## monoclinic HfO2(-111) after fluorination to a coverage of 18.3 F/nm², one impact of a neutral 50 eV Kr atom, normal incidence, impact parameters 1.14 Å to F (1.0 Å above the surface) and 1.30 Å to Hf (0.5 Å below), slab at 0 K, depth measured from the topmost host atom, positive inward
r2SCAN molecular dynamics results
remark: one trajectory, not a mean
potential energy change ΔV at 316.2 fs along the trajectory: 17.40 eV
potential energy change ΔV at 522.7 fs along the trajectory: 13.17 eV